Calculated properties

According to HSE06 at r2SCAN's lattice, the H_i–Cl_O center in cuprite Cu2O (charge -2, C1 symmetry, local vibrational mode: the 2nd highest of 3, mainly a stretch of Cu-H) (remark: the structure may be metastable in r2SCAN) has a vibrational frequency in the harmonic approximation of 1268 cm^-1.
According to PBE0-D3(BJ)//ωB97X-D3(BJ), the gas-phase protolysis PtH(MeCp)(CH3)2 + H2 → PtH2(MeCp)(CH3) + CH4 (remark: the same calculation in ωB97M-V missed its lab check on activation energies; part of the path wasn't followed, so the barrier may be higher) has a H(TS) − H(separated reactants) at 298 K on the singlet (S = 0) surface of 164.7 kJ/mol.
According to B3LYP-D4/C-PCM, the second intermediate in the aqueous cleavage of the Si-Ge bond of Si(OH)3-GeH3 (a cluster model of SiGe) by NH2O⁻ (3 further explicit waters, etchant at 1 mol/L, associative path; at this point: with the bond broken and a new group on the center) has an internuclear distance of the scissile Si–Ge bond to the leaving group of 4.172 Å.
At the DD-PBE0 on HSE06 geometries level, the C_Al–C_Al center in corundum (Al2O3) (charge +3, spin 1/2, about C1 symmetry, nucleus: Al with 6 O at 1.83 to 2.00 Å, 1.89 Å from the atom with the most spin) shows an e²qQ/h of ²⁷Al of -2.64 MHz and a N↑ − N↓ in the atom's Voronoi cell of -0.009 electrons.
According to rev-vdW-DF2//r2SCAN+rVV10, the reaction N-Zr(NEtMe)3* + NH3 + NH3 → N-Zr(NH2)(NEtMe)2* + HNEtMe + NH3 (co-reactant's ligand exchange; following N-H* + Zr(NEtMe)4 → N-Zr(NEtMe)3* + HNEtMe; the grafted Zr is bonded to one NH and one NH2 of the surface) on β-Si3N4(0001) with 6.0 NH2 and 6.0 NH per nm² (1.50 nm² cell) (remark: not checked against measurements) has an energy of reaction ΔEr (reactants and products both separated) of 0.12 eV, a ΔE_rxn (separated reactants → separated products, best site found) of -0.15 eV, an energy change on going from infinitely separated reactants to surface-bound products, before any desorb of -0.27 eV and a desorption energy of the two gas-phase products of 0.39 eV.
According to DD-PBE0 on HSE06 geometries, Rh_Ga in beta-Ga2O3 (charge +2, spin 1, on the Ga site with 6 O at a mean 2.00 Å, about Cs symmetry, nucleus: Ga with 4 O at 1.81 to 1.91 Å, 3.38 Å from the atom with the most spin, mean of 2 alike) has a ⁶⁹Ga nuclear quadrupole coupling eQV_zz/h of 31.0 MHz and a N↑ − N↓ in the atom's Voronoi cell of 0.001 electrons.
According to BEEF-vdW on rescaled rev-vdW-DF2 geometries, Ta_Al in RuAl(110) (top surface layer, Al/Ru-terminated) (remark: the same calculation in rev-vdW-DF2 missed its lab check on pure metals) has a ΔE_sub (Ta from Ta(s), Al to Al(s)) of 0.08 eV and a seg. energy (ref. like site at depth 4.2 Å, negative favors this site) of 0.48 eV.
According to r2SCAN on r2SCAN+rVV10 geometries, a surface Zr atom (bonded to 6 O, and to I of the adsorbate; 1.4 Å below the adsorbate-free surface's top heavy atom; one of 4 alike) beside reacted TiI4 (split into I3Ti (on O and Zr) and I (on Zr)) on clean m-ZrO2(-111) (θ = 0.75 nm⁻²) (remark: other products may be lower) has a net Bader charge of the zirconium atom in the ground state of 2.60 e, a Bader charge on Zr in the core-hole state, including the charge of the hole of 2.60 e and a difference between the highest and lowest initial-state Zr 3d5/2 shifts of like atoms of 0.41 eV.
According to r2SCAN molecular dynamics, the recoil ejection of W from the surface of clean W(110) + 1.2 H/nm² (outward normal kick of 11.1 eV, W site with 10 W-W and 1 W-H bonds to the surface, 1.10 Å down from the uppermost atom, 0.85 nm² surface cell at 0 K, one trajectory) has an outward z-displacement of W at time 164.27 fs of 3.52 Å, an outward z-displacement of W at time 211.48 fs of 4.01 Å and an outward z-displacement of W at time 267.52 fs of 4.50 Å.
According to DFT-r2SCAN, Ga on Al's site in PtAl2 (Fm-3m) has a q_Bader(Ga) of 0.54 e, an atomic magnetic moment of gallium of 0 μB, a V_rel of 0.2 Å3, a d_min(Ga-Pt) of 2.58 Å and a d_min(Ga-Al) of 2.95 Å.
At the ωB97M-V//ωB97X-D3(BJ) level, the gas-phase ligand-exchange reaction In(CH3)3 + GeH4 → InH(CH3)2 + GeH3CH3 (remark: not checked against measurements) shows a molar reaction enthalpy ΔrH at T = 298 K of -8.4 kJ/mol, a reaction free energy ΔG at 100 °C and 1 bar of -9.7 kJ/mol, a reaction free energy ΔG at 200 °C and 1 bar of -10.7 kJ/mol, a reaction free energy ΔG at 300 °C and 1 bar of -11.8 kJ/mol and a reaction free energy ΔG at 400 °C and 1 bar of -13.0 kJ/mol.
At the HSE06 on r2SCAN geometries level, a Zn atom (neighbours O at 1.94, 1.94, 1.97 and 1.99 Å; nearest metal Zn at 2.94 Å; 3.94 Å from the defect) at an O vacancy (charge +2; the missing O was bonded to 4 In; nearest metals In at 2.4 Å, In at 2.4 Å, In at 2.7 Å, In at 2.9 Å and Zn at 3.6 Å) in amorphous In-Zn oxide (In:Zn = 2:1) (remark: such values missed their lab check; a learned potential made the glass) shows a nuclear quadrupole coupling constant C_Q of ⁶⁷Zn of 22.1 MHz and a ηQ of 0.60.
At the HSE06 ΔSCF on r2SCAN geometries level, an In atom (neighbours O at 1.99, 2.03, 2.07 and 2.16 Å; nearest metal Zn at 3.16 Å; 2.38 Å from the defect) at an O vacancy (charge +2; the missing O was bonded to 3 In and 1 Ga; nearest metals In at 2.4 Å, In at 2.5 Å, Ga at 2.6 Å, In at 2.8 Å and Zn at 3.4 Å) in amorphous phase of In-Ga-Zn-O with 5:1:6 cation stoichiometry (remark: not checked against measurements; a learned potential made the glass; without the cell's charged background, about 0.2 eV higher per unit of positive charge) shows an EB(In 3d) − ⟨EB(In 3d, defect-free film)⟩ of 0.17 eV.
According to DD-r2SCAN, Mg on In's site next to Zr on In's site in bixbyite In2O3 (Ia-3) (in its lowest form at each charge) (remark: the supercell may bias an open shell's anisotropy; not checked against measurements) has a minimum principal component of the elastic dipole tensor, charge state +1, Fermi level at the valence band maximum (positive for expansion) of -5.3 eV, an elastic dipole P_mid (intermediate eigenvalue, positive for outward expansion of the crystal), charge +1, EF = VBM of -4.3 eV and a largest principal elastic dipole component, q = +1, Fermi level referenced to and set at the VBM (positive sign for lattice dilation) of -1.6 eV.
According to rev-vdW-DF2, an ordered monolayer of the phosphonic acid C2H7O3P (R-PO(OH)2 → RPO3H* + ½ H2, R = ethyl) on clean Rh(111) (4.6 molecules/nm², 2 per cell) has an average number of molecule–surface bonds of 3 per molecule and a mean d(O_mol–Rh_surf) of 2.25 Å.
At the optB88-vdW//rev-vdW-DF2 level, the elementary step Si2H6* → SiH3SiH2* + H* on F-covered Mo(110) with 7.1 preadsorbed F atoms per nm² (periodic surface cell of 1.12 square nanometres) (remark: not checked against measurements; the layer rearranges into a higher form than its reference, and a lower one may exist; an adsorbate has partly split; an adsorbed state may be short-lived; it may split as it lands) shows a reaction energy with each species adsorbed separately of -0.04 eV.
According to DFT-HSE06, the H_i–Na_Ca center in cubic CaF2 (lowest-energy configuration for each charge state) (remark: not checked against measurements) has a V_rel (q = +1, EF = VBM) of 7.8 Å3 and a trace of the relaxation volume tensor for q = +1, EF at the CBM of 20.0 Å3.
At the optB86b-vdW on r2SCAN geometries level, potassium diffusion via vacancies in CTa2 (P-3m1, #164) (on the Ta sublattice, in a pair with one Ta vacancy) (remark: the same calculation in r2SCAN missed its lab check) shows an Ea for diffusion at constant cv of 1.95 eV.
At the HSE06 at r2SCAN's lattice level, B on Be's site next to a vacancy of Be in wurtzite BeO (P63mc) (charge -1, Cs symmetry, local vibrational mode: the only one, mainly a stretch of O-B) (remark: its lab check passed, but had no case like this; may lie within the host's longitudinal optical band) shows a vibrational frequency in the harmonic approximation of 1152 cm^-1.
According to ωB97X-V, the gas-phase protolysis Ru(Me-amd)2(CO)2 + CH3CH(CH3)OH → Ru(CH3CH(CH3)O)(Me-amd)(CO)2 + HMe-amd (HMe-amd: N,N'-dimethylacetamidine, Me-amd: N,N'-dimethylacetamidinate) has a Ru–O internuclear separation for the new bond in the first-listed product of 1.93 Å, a Mayer bond order between the newly bonded Ru and O atoms in the first product of 0.78 and a q_Hirshfeld(Ru) in product 1 of 0.47 e.
At the transition-state theory with Eckart tunneling on CCSD(T)//ωB97X-D3(BJ) level, the homogeneous gas-phase protolytic reaction between Nb(CH3O)F4 and CH3OH producing Nb(CH3O)2F3 and HF (remark: the same calculation in ωB97M-V missed its lab check on rates; overstated, as the saddle lies below the reactants; its basis overbinds saddles with such heavy atoms, so the barrier is probably too low) shows a decadic logarithm of the reaction rate constant in cm³ per molecule per second at 100 °C in the high-pressure limit of -13.8, a decadic logarithm of the reaction rate constant in cm³ per molecule per second at 200 °C in the high-pressure limit of -14.0, a decadic logarithm of the reaction rate constant in cm³ per molecule per second at 300 °C in the high-pressure limit of -14.1 and a decadic logarithm of the reaction rate constant in cm³ per molecule per second at 400 °C in the high-pressure limit of -14.1.
According to transition-state theory on rev-vdW-DF2//r2SCAN+rVV10, the reaction O-H* + InMe2(dmp) → O-InMe(dmp)* + CH4 (first ligand exchange; dmp = 3-dimethylaminopropyl) on hydroxylated wurtzite ZnO(0001), OH_br density = 5.6 nm⁻² (br = bridging) (1.08 nm² simulation cell) (remark: r2SCAN+rVV10 missed its lab check on barriers; the polar slab has an unscreened field) has a log10 of the rate constant in s⁻¹ from an intermediate at 100 °C of 1.6, a log10 of the rate constant in s⁻¹ from an intermediate at 200 °C of 4.0, a log10 of the rate constant in s⁻¹ from an intermediate at 300 °C of 5.6 and a log10 of the rate constant in s⁻¹ from an intermediate at 400 °C of 6.7.
At the r2SCAN molecular dynamics level, the recoil ejection of SiH from the surface of 4H-SiC(0001), with one H on each top Si atom (kick 50° from the outward normal at a random open azimuth to the group SiH as a whole, which has 3 Si-C bonds to the surface and whose Si lies 1.49 Å below the highest atom, 0.98 nm² cell at 0 K, one trajectory after a recoil of 14.91 eV) shows a PE gain (t = 105.82 fs) of 11.85 eV, a PE gain (t = 150.53 fs) of 11.66 eV and a PE gain (t = 213.66 fs) of 11.93 eV.
According to PBEsol on HSE06 geometries, an N vacancy with added 2 F (charge +1; 0.2 Å into the Si from the interface; nearest its centre are F at 1.2 Å, F at 1.3 Å and Si at 2.3 Å) in a stack of Si3N4/Si(001) stack (remark: atoms' shifts narrowly missed their lab check; one small model of the interface) has a defect-induced initial-state ΔEB(Si 2p) for one atom at a distance of 3.9 Å from the defect center of 0.24 eV, a defect-induced initial-state ΔEB(N 1s) for one atom at a distance of 4.0 Å from the defect center of 0.31 eV, a defect-induced initial-state ΔEB(Si 2p) for one atom at a distance of 4.0 Å from the defect center of 0.37 eV and a defect-induced initial-state ΔEB(Si 2p) for one atom at a distance of 4.1 Å from the defect center of 0.08 eV.